We ran LDA on a neutral vacant Hf site in FeB-type HfSi (32-atom cell, Hf-rich growth conditions) (remark: doubtful: it includes the strain energy of another functional's geometry) and found that its E_f is 3.86 eV.
When a neutral vacant Ti site in Ti2Cd intermetallic (space group I4/mmm) (27-atom cell, Ti-rich growth conditions) is calculated with PET-OMAD-S (machine-learned potential), the E_f is 2.52 eV.
We ran PBEsol on P-site Bi in As3P (space group R-3m) (site fraction 1/8) and found that its substitution energy is 0.35 eV.
When neutral interstitial Li in manganese oxide MnO (space group R-3m) (28-atom cell, O-rich growth conditions) is calculated with LAK (remark: doubtful: it includes the strain energy of another functional's geometry), the E_f is 4.43 eV.
When a neutral vacant O site (next to 2 Al) in lead aluminum tantalum oxide Pb2AlTaO6 (space group P4/mmm) (cell size N_atoms = 30) is calculated with PBE, the mean outward NN displacement Δr around the defect is 0.244 angstrom and the largest displacement magnitude among host-lattice atoms is 0.250 angstrom.
We ran LDA on a 2D form of titanium vanadium sulfide TiVS4 (space group P2/m) (layer count 1) and found that its average DOS within approximately ±0.2 eV of the Fermi level is 0.590 states/eV per atom.
We ran r²SCAN on a neutral vacant Zr site (6-fold site) in eta-Zr4Ru2N (28-atom host supercell, chemical potentials taken from the elemental phases) and found that its E_f is 3.23 eV.
We ran PBE0 on WMoS3Se (space group P3m1) and found that its theoretical widest DOS gap near the Fermi level EF is 1.968 eV and its theoretical highest occupied to lowest unoccupied eigenvalue gap is 1.968 eV.